DFT results

HNiPr₂ adsorbed on the α-cristobalite SiO₂ (101) surface (4.9 single silanols nm⁻²) (intact molecule, surface coverage 0.61 nm^-2) was studied in r2SCAN+rVV10 (remark: this method missed its lab check), where its binding energy to the surface (negative if bound) equals -1.02 eV.
heavily indium-doped 3C-SiC (F-43m) with 0.926% silicon-site substitution (4.5×10²⁰ cm⁻³) (periodic charge-neutral doping, pristine r2SCAN lattice constants, SOC not included) was studied in r²SCAN (remark: not checked against measurements; its carriers are neither clearly free nor bound; the valence band edge is ill-defined), where its ΔE on doping, lowest split VBM level (minority spin) equals -0.136 eV, its spectral weight of the lowest minority-spin level formed by the splitting of the top of the valence band equals 40 %, its shift of the second-lowest minority-spin VBM-derived level upon doping equals 0.125 eV and its VBM spectral weight in the second lowest of its split levels (minority spin) equals 57 %.
Within r2SCAN-D4//ωB97X-D3(BJ), the gas-phase dissociative ionization e⁻ + Ge(OH)(dmap) → Ge(dmap) + OH⁺ + 2 e⁻ (dmap: 1-dimethylamino-2-propoxo) (remark: not checked against measurements) is found to have a thermodynamic threshold energy at 0 K of 17.27 eV.
Within r²SCAN, an unsupported (111) film with a thickness of 0.43 nm, made of Al1 Ru1 [Pm3̄m] (5-atomic-layer slab, Al termination on both surfaces, 300 K, current ∥ [12̄1]) (remark: not checked against measurements; magnetic here, unlike the bulk, perhaps spuriously; functionals differ widely on its moments) is found to have a ballistic Landauer conductance per width of 5.25 G₀/nm, a ballistic electrical conductance divided by cross-section area of 0.944 ×10¹⁵ S/m², a ballistic conductance per unit area relative to bulk of 0.691, a conductivity normalised by its bulk value at the same constant τ of 0.462 and a majority-spin ballistic conductance fraction G_maj/(G_maj + G_min) of 55 %.